We ran r2SCAN on r2SCAN+rVV10 geometries on one CH4 molecule in amorphous-phase GeS2 (at one cell's bottleneck, in a ring of 12 Ge and 12 S atoms, centred 2.61 Å from the nearest atom of the undisturbed glass, closest contact H to S 2.55 Å) (remark: not checked against measurements; a learned potential made the glass) and found that its activation energy for permeation, from the gas phase to the top of the easiest path through the glass is 0.51 eV and its bottleneck energy of the easiest diffusion path through the glass, relative to the most stable site is 0.62 eV.